According to r²SCAN+rVV10, tetragonal Ca8As5Se [I-4] has a density of states at the Fermi level of 0.46 per eV per atom.
At the r²SCAN+rVV10 level, orthorhombic GdTeI [Pmmn] shows a mean Gd Bader volume of 18.6 Å3, a mean Te Bader volume of 46.4 Å3 and a mean I Bader volume of 50.8 Å3.
At the r²SCAN level, triclinic AlBaSi5O2N7 [P1] shows a conduction-band effective mass at 13° from [01−1] of 0.50 mₑ, a conduction-band effective mass at 19° from [101] of 0.57 mₑ and a conduction-band effective mass at 18° from [1−1−1] of 0.78 mₑ.
According to r²SCAN, tetragonal Pd2Y5Sb [I4/mcm] has a Sb quadrupolar coupling magnitude of 32.4 MHz and a highest ν_NQR(Sb) of 9.71 MHz.
According to r²SCAN+rVV10, C16H16N2O4Zn [P2/c] has an average volume per atom of 10.2 Å³ per atom.
According to r²SCAN, Eu7H12Br2 [P-6] has an electron mass m* in the basal (ab) plane of 4.3 mₑ and an electron effective mass me* along the c direction of 1.0 mₑ.
At the r²SCAN+rVV10 level, orthorhombic FeCeCsSe3 [Cmcm] shows a magnetization of 0.19 T and a spin polarisation P(EF) of -100 %.
At the r²SCAN shifted to the HSE06 gap level, Na3DyTm2S6 [C2/m] shows a refractive index n (λ → ∞) of 2.21, a high-frequency dielectric constant ε∞ of 4.87, an index of refraction at 589 nm of 2.31, a birefringence Δn at long wavelengths of 0.111, a birefringence Δn at 589 nm of 0.137 and a νd of 16.
At the r²SCAN level, rhombohedral Cu2Ir7Y2La [R-3m] shows a plasma frequency of 2.53 eV, a vF,rms of 2.67 ×10⁵ m/s, a λ × ρ0 of 22.1 ×10⁻¹⁶ Ω m², a lowest plasma frequency ωp of 1.84 eV, a maximum plasma frequency of 2.81 eV and a resistivity–mean free path product along the best axis of 18.1 ×10⁻¹⁶ Ω m².
At the r²SCAN level, tetragonal AlGaNi4Mn2 [P4/mmm] shows a 4p orbital population per Ga atom (occupied states) of 2.8, an occupied Ga 4p band centre relative to EF of -4.07 eV, a 3p orbital population per Al atom (occupied states) of 2.8 and an occupied Al 3p band centre relative to EF of -4.02 eV.
At the r²SCAN level, Ti3NbFe2 [P4/mmm] (remark: metallic, and in good metals electrons carry most of the heat) shows a Pugh's ductility index (B/G) of 1.77, a longitudinal sound velocity vL of 5.61 km/s, a transverse acoustic velocity of 3.18 km/s, a mean acoustic wave velocity of 3.54 km/s, a Debye temp. of 432 K and a κ_min of 1.1 W/m·K.
According to r²SCAN, orthorhombic Pd2La3Ge3 [Cmcm] has a L* (CIELAB colour) of 72, a colour parameter a* of 1, a CIELAB b* of 2 and a C* of 3.
At the r²SCAN level, orthorhombic Sn2PtRh [Pmc2_1] shows a density of states at the Fermi level of 0.23 per eV per atom.
According to r²SCAN, monoclinic In3Cu2Ca3 [C2/m] has a 3d orbital population per Cu atom (occupied states) of 9.8, an occupied Cu 3d band centre relative to EF of -3.18 eV, a 5s orbital population per In atom (occupied states) of 1.5, an occupied In 5s band centre relative to EF of -5.38 eV, a 5p orbital population per In atom (occupied states) of 2.9 and an occupied In 5p band centre relative to EF of -1.88 eV.
According to r²SCAN+rVV10, triclinic C22H28Br2N4O2PtS2 [P-1] has an energy above the convex hull of 168 meV atom⁻¹, a cohesive energy Ec of 4.69 eV atom⁻¹, a density of 2.15 g/cm³ and a DFT+SOC formation energy of -0.180 eV atom⁻¹.
At the HSE level, ZnNiAl4O8 [R3m] shows a calculated bandgap of 4.27 eV.